Crystal	Symmetry	System	Theory	Result
Y4ZnSi3	Pmm2	interstitial C	r2SCAN	binding energy of a single interstitial C atom -0.66 eV; volume occupied by a single inserted C atom 7.8 Å3; change in the cell's net magnetic moment due to a single carbon interstitial 1.49 μB
LiPd2Be	Fm-3m, #225	-	r2SCAN	bulk modulus B_0 137 GPa
Ca2GaSbN4	Pmn21	-	HSE06	theoretical bandgap 2.2 eV
ordered Hg0.2Cd0.8S	Cmc21, #36	-	HSE06	theoretical bandgap 1.8 eV
MgHf4N5	I4/m	(001) surface	r2SCAN	non-dissociative H2O adsorption energy with the r2SCAN functional -0.69 eV
TiV6W5	Immm	(100) surface, slab: large	r2SCAN	H adsorption energy (r2SCAN) -1.12 eV; OH adsorption energy using the regularized-restored SCAN (r²SCAN) functional -2.333 eV; atomic hydrogen adsorption energy minus OH adsorption energy from the r²SCAN meta-GGA 1.21 eV
ordered Mg0.75Cd0.25Te	P-43m, #215	-	G0W0 from r2SCAN (with r2SCAN's spin-orbit coupling added)	theoretical direct bandgap E_g,dir (G0W0 with SOC) 3.14 eV; smallest vertical gap minus band gap by single-shot GW including spin-orbit effects 0.00 eV
Ca3Ga2Sn2	Immm, #71	-	r2SCAN	volume 27 Å³/atom
Cu2CdSiSe2S2	C2, #5	-	HSE06	theoretical bandgap 1.9 eV
La4Ni3Sn8	Pmm2	-	r2SCAN+rVV10	volume 25 Å³/atom
ordered Mg0.8Zn0.2O	I4/m, #87	-	r2SCAN+U, scaled to measurement	photoluminescence (PL) emission energy of divalent manganese from r2SCAN with a Hubbard U correction 1.69 eV
W7Mo24Ge	Fm-3m, #225	-	r2SCAN	crystallographic density D_x 12.14 g/cm³; energy relative to competing phases 20 meV/atom; cohesion energy 6.09 eV atom⁻¹; density of states at the Fermi level 0.45 per eV per atom